Computed values

1. Ta$_{4}$C$_{3}$P in #166: HSE06 hybrid DFT formation energy from the elements -0.70 eV atom⁻¹
2. L12 Sc$_{3}$In: DFT (PBEsol) formation energy from the elements -0.31 eV atom⁻¹
3. MgGa2O4 in R3m: SevenNet-0 (machine-learned potential) formation energy from the elements -2.15 eV atom⁻¹
4. Pb$_{2}$SeTe in #123: r2SCAN meta-GGA formation energy from the elements -0.56 eV atom⁻¹